Simulation summary

Calculations on a Σ19(331) grain boundary in Cu with S at interstitial site 1 (2× supercell) with PET-MAD (a learned potential) yield a ΔE_seg per defect of -0.869 eV, an E_GB of 0.412 J m⁻² and an excess free volume of 0.774 Å. Calculations on the O-doped Ru (10-11) GB (interstitial site 2) with r²SCAN yield a ΔE_seg per defect of -1.55 eV, an E_GB of -1.31 J m⁻², an excess free volume of 0.640 Å and a resistance-area product of 0.5703 fΩ m². With PET-MAD (a learned potential), we obtain for a (20-21) grain boundary in Ru with vacancies at both the loose site and the tight site a ΔE_seg per defect of -1.08 eV, an E_GB of 2.40 J m⁻² and an excess free volume of 0.478 Å. Calculations on a Ru (11-21) grain boundary with interstitial S at sites 1 and 2 and substitutional S at both the loose and tight sites with PET-MAD (a learned potential) yield a ΔE_seg per defect of -1.01 eV, an E_GB of -2.41 J m⁻² and an excess free volume of 2.85 Å. Calculations on the C-doped Ru (11-22) GB (interstitial site 1) with r²SCAN yield a ΔE_seg per defect of -1.01 eV, an excess free volume of 0.290 Å and a resistance-area product of 0.4211 fΩ m². With r²SCAN, we obtain for a Σ27(115) grain boundary in Cu with C at interstitial site 1 in a 2-fold supercell a ΔE_seg per defect of -0.967 eV, an E_GB of 0.338 J m⁻², an excess free volume of 0.292 Å and a resistance-area product of 0.3921 fΩ m². With PET-MAD (a learned potential), we obtain for a Σ19(331) grain boundary in Cu, second form, with O in hole 1 a ΔE_seg per defect of -0.877 eV, an E_GB of 0.591 J m⁻² and an excess free volume of 0.409 Å. Calculations on a Σ11(113) grain boundary in Rh with N in hole 1 with LDA (VASP, on a learned potential's structure) yield a ΔE_seg per defect of -0.0472 eV and an E_GB of 0.505 J m⁻². Calculations on a Σ13(510) grain boundary in Mo with O in hole 1 with r²SCAN yield a ΔE_seg per defect of -2.24 eV, an E_GB of 0.539 J m⁻², an excess free volume of 0.315 Å and a resistance-area product of 0.9113 fΩ m². Calculations on a Σ = 3 (111) boundary in copper with the atom at its crowded site removed with PET-MAD (a learned potential) yield a ΔE_seg per defect of -1.18 eV and an excess free volume of 0.00315 Å. With PET-MAD (a learned potential), we obtain for a Σ3(112) grain boundary in Ir with Si in hole 1 a ΔE_seg per defect of -0.359 eV, an E_GB of 0.526 J m⁻² and an excess free volume of 0.816 Å. With PET-MAD (a learned potential), we obtain for a Σ13(134) grain boundary in Mo with C in hole 3 a ΔE_seg per defect of -1.56 eV and an excess free volume of 0.210 Å. Calculations on a Σ11(113) GB in Rh with two B interstitials (sites 1 and 2) with PET-MAD (a learned potential) yield a ΔE_seg per defect of -0.507 eV, an E_GB of -0.926 J m⁻² and an excess free volume of 1.06 Å. With LDA (Quantum ESPRESSO, on a learned potential's structure), we obtain for a Σ5(210) grain boundary in Ir with O in hole 2 and F for its roomy atom and B for its tight atom, in a 2-fold cell a ΔE_seg per defect of -0.932 eV and an E_GB of 0.528 J m⁻². With PET-MAD (a learned potential), we obtain for Ru (20-23) GB with S_i (site 1) + C_i (site 3) + S_Ru (loose site) a ΔE_seg per defect of -0.966 eV, an E_GB of -0.0206 J m⁻² and an excess free volume of 1.11 Å. With PET-MAD (a learned potential), we obtain for a Σ3(112) grain boundary in Co with its roomy atom taken out and its tight atom taken out a ΔE_seg per defect of -1.86 eV, an E_GB of 1.06 J m⁻² and an excess free volume of 0.0725 Å.